We ran DFT-PBEsol on ordered In0.5Al1.5NP [Cm] (on the lattice of InAl3N2As2) and found that its density of states within about 0.2 eV of the Fermi level is 0.090 states/eV per atom. We ran DFT-PBEsol on ScAuCu [Cmcm] and found that its density of states within about 0.2 eV of the Fermi level is 0.518 states/eV per atom, its shear modulus (Hill average) is 44.85 GPa, its Young's modulus (Hill average) is 120.2 GPa, its Drude plasma energy (mean over directions) is 4.522 eV, its resistivity times mean free path, ρλ (mean over directions) is 14.02 10⁻¹⁶ Ω m² and its Poisson's ratio (Hill average) is 0.340.